Computed values

CeAuAl (Pnma) by DFT-r2SCAN -> bulk modulus 76 GPa
Sr3In2Ge4 (C2/m) by DFT-r2SCAN -> mean Bader basin volume (Sr) 20.6 Å³, mean Bader basin volume (In) 25.5 Å³, mean Bader basin volume (Ge) 32.0 Å³
NaMnGeF5 (C2/c) by DFT-HSE06 -> calculated least direct gap 4.90 eV
TaNb3In (C2/m) by DFT-r2SCAN -> volume 18.7 Å³ per atom
SrCa2Sn (Cmcm) by DFT-r2SCAN -> mean Bader basin volume (Sr) 28.3 Å³, mean Bader basin volume (Ca) 23.1 Å³, mean Bader basin volume (Sn) 66.8 Å³
FrCe2CuSe4 (Cmcm) by r2SCAN+rVV10 -> density 6.17 g/cm³, formation energy with spin-orbit coupling -1.739 eV/atom
Rh3Pt12Zn (P4/mmm) by DFT-r2SCAN -> states at the Fermi level 1.22 per eV per atom
C14H20N2O2S (P21) by r2SCAN with spin–orbit coupling -> valence spin splitting 0.00 meV, conduction spin splitting 0.00 meV
FrRb3S2 (P-4m2) by r2SCAN+rVV10 -> energy above hull 20 meV/atom, density 3.72 g/cm³, formation energy with spin-orbit coupling -1.201 eV/atom
Li5Ca7Sn11 (Cmcm) by DFT-r2SCAN -> colour CIELAB (L*) 74, colour CIELAB (a*) -3, colour CIELAB (b*) 0.00, colour CIELAB (C*) 3
orthorhombic Mn2B by DFT-r2SCAN -> states at the Fermi level per eV per atom of its element (Mn 3d) 0.30, states at the Fermi level per eV per atom of its element (B 2p) 0.044
SrIrIO6 (P312) by DFT-HSE06 -> calculated band gap 2.27 eV
RbK2LiCl4 (Cmcm) by r2SCAN+rVV10 -> electrons per atom (filled shells, Rb 4p) 6.0, band centre from the valence band top (filled shells, Rb 4p) -8.66 eV, electrons per atom (filled shells, K 3p) 6.0, band centre from the valence band top (filled shells, K 3p) -10.83 eV, electrons per atom (filled shells, Cl 3p) 5.8, band centre from the valence band top (filled shells, Cl 3p) -0.78 eV
W2Rh9Pt (P4/mmm) by DFT-r2SCAN -> electrons per atom (filled shells, W 5d) 4.7, band centre from the Fermi level (filled shells, W 5d) -3.62 eV, electrons per atom (filled shells, Rh 4d) 8.2, band centre from the Fermi level (filled shells, Rh 4d) -3.19 eV, electrons per atom (filled shells, Pt 5d) 8.9, band centre from the Fermi level (filled shells, Pt 5d) -3.33 eV
Cu2CoGeSe4 (Pmn21) by r2SCAN shifted to the HSE06 gap -> refractive index at 589 nm (along a) 3.29, refractive index at 589 nm (along b) 3.56, refractive index at 589 nm (along c) 3.46
Ca2YZn3 (P4/mmm) by DFT-r2SCAN -> width of hyperbolic range 0.00 eV, mean interband ε2 from 800 to 2500 nm 22
Mg(BF4)F (C2/c) by r2SCAN shifted to the HSE06 gap -> onset of direct absorption at 1 per μm 10.05 eV, calculated onset above band gap 0.13 eV, onset of direct absorption at 10 per μm 11.64 eV, direct absorption at 589 nm 0.00 per μm, efficiency of an ideal solar cell 0.5 μm thick by direct absorption 0.0 %
ScAlCO (R-3m) by DFT-r2SCAN -> electrons per atom (filled shells, O 2p) 5.0, band centre from the valence band top (filled shells, O 2p) -6.13 eV
Co2Fe3Sn(PO4)6 (P1) by r2SCAN+U -> density 3.70 g/cm³
Ba4PbZr3O12 (Im-3m) by DFT-r2SCAN -> electrons per atom (filled shells, Ba 5p) 5.9, band centre from the valence band top (filled shells, Ba 5p) -10.64 eV, electrons per atom (filled shells, Pb 6s) 0.8, band centre from the valence band top (filled shells, Pb 6s) -6.97 eV, electrons per atom (filled shells, Pb 6p) 0.9, band centre from the valence band top (filled shells, Pb 6p) -3.52 eV
LiTlNd2Mo4O16 (C2/c) by DFT-r2SCAN -> elastic constant (C44) 16.4 GPa, elastic constant (C55) 20.2 GPa, elastic constant (C66) 31.5 GPa, elastic constant (C15) 7.9 GPa, elastic constant (C25) 4.8 GPa, elastic constant (C35) 17.3 GPa
Y2Cr2O7 (C2/m) by DFT-HSE06 -> sizes of the largest moments within atomic spheres (Cr) 1.53 μB
Ba3Au4In4 (Immm) by DFT-r2SCAN -> field gradient Vzz (In) 5.60 ×10²¹ V/m², field gradient's asymmetry (In) 0.76, quadrupole coupling size (In) 104 MHz, highest NQR line (In) 16.6 MHz
CeCrS3 (Pnma) by DFT-r2SCAN -> electron density of states mass 0.41 m_e, effective density of conduction states at 300 K 6.5e+18 per cm³, distance to the next conduction band of its spin 0.29 eV, distance to the conduction bottom of the other spin 0.08 eV, hole mass 6.6 m_e, hole density of states mass 7.2 m_e
Bi6GaO12 (R-3) by DFT-r2SCAN -> calculated band gap 0.00 eV
RbMnBr2F (P4/mmm) by DFT-HSE06 -> calculated least direct gap 5.08 eV
BaV2(P2O7)2 (P-1) by r2SCAN+U -> site moments (V) 1.54 μB
Sr2Au3Ga2 (Cmcm) by DFT-r2SCAN -> width of hyperbolic range 0.00 eV, mean interband ε2 from 800 to 2500 nm 37
VF4 (Pbam) by r2SCAN+U+rVV10 -> mean field temperature 41 K, Curie Weiss temperature 41 K, magnon bandwidth 43 meV, spin wave stiffness 2.3 meV Å², exchange stiffness 0.02 pJ/m
LaCuZn3 (P63/mmc) by DFT-r2SCAN -> unscreened plasma energy of free electrons 3.99 eV, least unscreened plasma energy over polarisations 3.67 eV, lowest plasmon 12.83 eV, plasmonic quality −ε1/ε2 at 633 nm 0.44, sunlight absorbed by an opaque piece 36 %, daylight through a 10 nm film 25 %
Rb2Pt3PuS6 (Fmmm) by r2SCAN+rVV10 -> volume 24.3 Å³ per atom
TlAgICl (P3m1) by r2SCAN+rVV10 shifted to the HSE06 gap -> refractive index at long wavelengths 2.11, electronic permittivity 4.45, refractive index at 589 nm 2.21, birefringence at long wavelengths 0.095, birefringence at 589 nm 0.123, Abbe number 14